Computed values

According to HSE06, oxygen vacancy with incorporated chlorine near the interface between amorphous La<sub>2</sub>O<sub>3</sub> and the amorphous SiO<sub>2</sub> beneath it (at a depth of 0.5 Å in amorphous La<sub>2</sub>O<sub>3</sub> from interface 1) (remark: one site in one model; includes a wider rearrangement of the stack; its depth differs with its charge; not checked against measurements) has an energy released on binding a free Cl atom, with the defect in charge state 0 both before and after of 2.65 eV and a binding energy of Cl relative to a free Cl atom (positive if bound), Fermi level at the CBM of amorphous La<sub>2</sub>O<sub>3</sub> of 4.50 eV.
According to rev-vdW-DF2, the reaction HCOOH* → HCO* + OH* on Ir(111) precovered with 1.9 hfac per nm² (1.61 nm² cell, hfac: hexafluoroacetylacetonate) (remark: this method missed its lab check on clean surfaces' barriers; the clean surface's cell may differ in width) has a transition-state destabilization relative to the clean surface, both energies referenced to the gas (positive = less stable) of 0.09 eV.
At the HSE06 on r2SCAN geometries level, a Zn atom (with a share of the trapped electrons; neighbours O at 1.89, 1.98 and 2.48 Å; nearest metal Ga at 2.30 Å; 4.29 Å from the defect) at an O vacancy holding one H (charge -1; as H on metal; the missing O was bonded to 3 Ga; nearest metals Ga at 1.5 Å, Ga at 2.0 Å, Zn at 2.7 Å, Ga at 2.8 Å and Zn at 3.4 Å) in non-crystalline Ga-Zn oxide of metal composition Ga:Zn = 2:1 (remark: such values missed their lab check; a learned potential made the glass; metals trap two of the electrons; the sign means little, as η is near 1) shows a ⁶⁷Zn quadrupole coupling C_Q (eQV_zz/h) of -44.4 MHz and an electric field gradient asymmetry parameter of 0.94.
According to r2SCAN on HSE06 geometries, the point defect Be<sub>C</sub> in 4H-silicon carbide (4H polytype, charge -1, spin 1/2, on the quasi-cubic site of C, about Cs symmetry, nucleus: Si with 3 C at 1.90 to 1.91 Å and 1 Be at 1.97 Å, 1.97 Å from the atom with the most spin, mean of 2 alike) has a spin-up minus spin-down electron count in the atom's Voronoi cell of 0.003 electrons.
At the r2SCAN ΔSCF on r2SCAN+rVV10 geometries level, a Mo atom (in MoO2; bonded to 2 O, and to 3 O of the surface) of the adsorbed product of the step O-H* + O-MoO2Cl* → (O)2MoO2* + HCl (earlier: MoO2Cl2 binds at O-H and loses Cl as HCl) on hydroxylated monoclinic HfO2(001), with 7.6 bridging OH per nm² (coverage 0.95 per nm²) (remark: its lab check passed, but had no case like this; its calibration, in a metal, may not carry over; the product may have lower forms; less sure, as electrons probably drifted into a level that the hole pulls down; functionals disagree widely; less sure for a transition metal in a compound) shows a Mo 3d5/2 binding energy (referenced to the vacuum level of the adsorbate-free surface, calibrated to one measured line) of 237.46 eV.
According to DD-r2SCAN, the S<sub>N</sub>-Mn<sub>Ga</sub> associate in α-gallium nitride (spin state with total moment 4 μB for defect charge +1 and 5 μB for defect charge 0, metastable form of the defect at charge +1) has a transition level ε(0/+1) measured from the VBM of 1.32 eV and a transition level ε(0/+1) measured down from the CBM of 2.38 eV.
At the ωB97X-D3(BJ) level, gaseous Pt(CH2CHCH2)(N(CH3)2) shows a permanent dipole moment of 0.74 D.
According to r2SCAN+rVV10, the reaction Hf* + 4 F* + 3 Sn(acac)2(g) → Hf vacancy + HfF(acac)3(g) + 3 SnF(acac)(g) at a top Hf atom (originally bonded to 6 F) on HfF<sub>4</sub>(-111) (cell area 1.78 nm²) (remark: this method missed its lab check on which materials etch) has a ΔE<sub>rxn</sub> per atom removed (overall reaction) of 1.96 eV.
At the HISS level, V_O with 2 added H near the a-ZrO<sub>2</sub>/a-SiO<sub>2</sub> interface (at a depth of 1.2 Å in amorphous ZrO<sub>2</sub> from interface 1) (remark: one site in one model; not checked against measurements) shows an energy released on binding 2 free H atoms at constant charge +1 of 4.84 eV, an energy released on binding 2 free H atoms at constant charge 0 of 5.94 eV and an E<sub>bind</sub>(2 H) referenced to free atoms, positive for binding, at E<sub>F</sub> = E<sub>C</sub> of a-ZrO<sub>2</sub> of 5.94 eV.
According to optB88-vdW//rev-vdW-DF2, Rh(acac)3 adsorbed on Rh(111) precovered with 11.4 Al per nm² (1.57 nm² cell, acac: acetylacetonate) (remark: the same calculation in rev-vdW-DF2 missed its lab check on clean surfaces; the surface itself rearranges; the layer has a lower arrangement that the search missed; the search may have missed a lower arrangement of the layer) has an adsorbate binding energy (negative = attractive) of -3.73 eV and a ΔΔE_ads vs. clean surface (positive = weaker binding) of -1.22 eV.
According to G0W0@ωB97X-D3(BJ)//ωB97X-D3(BJ), gaseous Al(OMe)3 (name: trimethoxoaluminium) has a binding energy of occupied level 1 counted down from the HOMO, degenerate levels counted once of 10.7 eV.
At the rev-vdW-DF2 level, inward migration of oxygen at the Ni/Si-terminated (010) surface of NiSi (axis order b < a < c, weakest-bound atom of the adsorbed O layer, 5.2 nm⁻² or 3 per cell, with the others on the surface, most stable surface site to most stable site (depth ≤ 2.15 Å)) (remark: not checked against measurements; a lower route may have been missed) shows an overall energy barrier without zero-point correction of 2.18 eV, a ZPE correction to the activation energy of -0.03 eV and a pre-exponential factor at 300 °C of 7.3e+12 s⁻¹.
According to r2SCAN-D4//ωB97X-D3(BJ), the gas-phase protolysis ZrClI3 + HI → ZrI4 + HCl (remark: the same calculation in ωB97M-V missed its lab check on activation energies) has an enthalpy barrier at 298 K with respect to the free reactants on the singlet potential energy surface of 24.7 kJ/mol.
According to LAK on r2SCAN geometries, an O atom (neighbours Ga at 1.82 Å (which has 4 O), Ga at 1.85 Å (3 O), In at 2.35 Å (5 O); 3.48 Å from the defect) at an O vacancy with one H 3.1 Å away (charge 0; as a hydroxyl; the missing O was bonded to 1 In and 2 Ga; the metals nearest to the vacant site are Ga at 1.5 Å, Ga at 1.5 Å, Ga at 3.0 Å, In at 3.0 Å and In at 3.4 Å) in non-crystalline In-Ga oxide of metal composition In:Ga = 1:5 (remark: not checked against measurements; a learned potential made the glass; this form is never the stable one in HSE06) has an isotropic component of the ¹⁷O hyperfine tensor of -55.4 MHz, a principal value of A(¹⁷O) with the smallest magnitude of -43.8 MHz, an intermediate-magnitude principal value of the ¹⁷O hyperfine tensor of -44.5 MHz and a largest-magnitude ¹⁷O A-tensor principal component of -77.8 MHz.
At the r2SCAN+rVV10//rev-vdW-DF2 level, the reaction Al(C2H5)(Cp)* → Al(C2H5)* + (Cp)* on Al/Cu-terminated η2-CuAl(001) (axes b < c < a) (remark: this method puts whole depositions too far uphill) shows a reaction energy at infinite separation of the adsorbed species of -0.30 eV.
At the ωB97X-D3(BJ) level, the gas-phase protolysis MnCp2 + HCl → MnCpCl + CpH shows a length of the reacting H–Cl bond in the second reactant of 1.28 Å and a Mayer bond index for the H-Cl bond that reacts in the second reactant of 0.99.
According to optB86b-vdW on r2SCAN geometries, vacancy-mediated migration of Mo in ruthenium aluminide [Pm-3m] (Mo_Ru + V_Ru start, lowest-energy pair with Mo on the Al site, rich limits from the elemental phases or spontaneous vacancy formation, competing phases ignored) (remark: the same calculation in r2SCAN missed its lab check; an upper bound; diffusion in real samples may be far faster) has a diffusion activation energy at the equilibrium vacancy concentration under Ru-rich conditions of 3.81 eV and a diffusion activation energy at the equilibrium vacancy concentration under Al-rich conditions of 2.55 eV.
At the r2SCAN molecular dynamics level, the recoil ejection of SiF(NH2)2 from the surface of non-crystalline Si<sub>3</sub>N<sub>4</sub> with NH<sub>2</sub> and NH, rearranged, then with added HF at an areal density of 5.2 nm⁻² (single trajectory, recoil energy 11.61 eV, whole SiF(NH<sub>2</sub>)<sub>2</sub> group kicked along the outward surface normal, 1 Si–N bond to the surface, group's Si atom 1.87 Å below the topmost atom, 1.16 nm² cell, 0 K) (remark: a learned potential made the glass) shows a strongest force attracting the SiF(NH<sub>2</sub>)<sub>2</sub> species back towards the surface of 4.53 eV/Å, an upward displacement of the SiF(NH<sub>2</sub>)<sub>2</sub> at maximum restoring force of 0.820 Å, a polar angle of the SiF(NH<sub>2</sub>)<sub>2</sub> flight direction upon escape from the surface of 20 °, a parallel kinetic energy E<sub>∥</sub> of SiF(NH<sub>2</sub>)<sub>2</sub> on clearing the surface of 0.14 eV, a kinetic part of the SiF(NH<sub>2</sub>)<sub>2</sub> rovibrational energy at escape of 0.57 eV and a slab kinetic energy as SiF(NH<sub>2</sub>)<sub>2</sub> clears the surface of 0.99 eV.
At the r2SCAN+rVV10 level, the etch step (*O)3SiF + HF(g) + H2O(g) → (*O)2SiF2 + *OH + H2O(g) (HF breaking the Si-O back bond, with H2O as the proton's relay; biaxially strained by +2%) on α-cristobalite SiO<sub>2</sub>(101) surface with 4.9 single silanols/nm² (in-plane cell area of 1.70 nm²) shows a slab HOMO energy vs. vacuum after reaction, with any gas-phase product removed of -8.04 eV, an E<sub>LUMO</sub> of the reacted slab (E<sub>vac</sub> = 0, any gas product removed) of -1.48 eV and a shift in the out-of-plane dipole per cell relative to the pre-step surface (positive toward vacuum, after reaction and loss of any volatile product) of 0.07 e Å.
According to r²SCAN, Cl on N's site in a stack of amorphous HfO2 between TiN(001) electrodes (in the electrode's outer plane at interface 1, at a site bonded to 5 Ti, 8.6×10¹³ per cm²) (remark: one site in one model) has a shortest bond length of the Cl atom, to Ti of 2.410 Å and a Bader charge of the Cl atom of -0.82 e.
According to HSE06-D3(BJ)//r2SCAN+rVV10, the reaction Sn* + GeCl4(g) → [1 Ge in Sn's place]* + SnCl4(g) at a top Sn atom (originally bonded to 5 O) on clean rutile SnO<sub>2</sub>(110) surface (cell area 1.29 nm²) (remark: not checked against measurements; sensitive to the slab's thickness) has a reaction energy of the conversion of 0.40 eV.
According to BEEF-vdW on rescaled rev-vdW-DF2 geometries, a single Zr_Si defect in the first atomic layer of Co/Si-terminated CoSi(100) (remark: the same calculation in rev-vdW-DF2 missed its lab check on pure metals; the clean slab may be magnetic) has a substitution energy E<sub>sub</sub> (Zr on the Si site, elemental solid reference states) of 0.06 eV.
At the PBEsol on rescaled r2SCAN geometries level, an extra O atom in amorphous TiB2 (in one cell, at the most stable site, with nearby atoms Ti 1.92, Ti 1.96, Ti 1.99, Ti 2.12 Å away, without zero-point energy) (remark: not checked against measurements; a learned potential made the glass) shows a lowest site solution energy per atom referenced to gaseous O<sub>2</sub> in its triplet state of -3.77 eV.
According to ωB97M-V/C-PCM//B3LYP-D4, H<sub>3</sub>PO<sub>4</sub>-mediated Hf–O bond scission in the HfO<sub>2</sub> model cluster HfF<sub>3</sub>-OHf(OH)<sub>3</sub> in water (with 3 extra explicit water molecules and 1 M etchant, route where the new group first attaches to the metal) (remark: this method missed its lab check; includes the metal's uptake of water; the metal may hold too few waters; forms with a further bridge, which can be much lower, were left out) has a relative Gibbs energy of the pre-reactive complex (25 °C, separated reactants as zero) of -136.8 kJ/mol, a relative Gibbs energy of intermediate 1 (bond intact, new group other than H2O on the metal center, 25 °C, separated reactants = 0) of -194.3 kJ/mol, a ΔG(separated reactants → TS2) at 25 °C (H transfer) of -170.4 kJ/mol, a G(INT2) − G(separated reactants) at 25 °C (bond intact, new non-aqua ligand on the metal) of -194.2 kJ/mol, a relative Gibbs energy of TS3 (Hf-O scission, 25 °C, separated reactants = 0) of -132.2 kJ/mol and a relative Gibbs energy of the post-reaction complex (25 °C, separated reactants as zero) of -156.3 kJ/mol.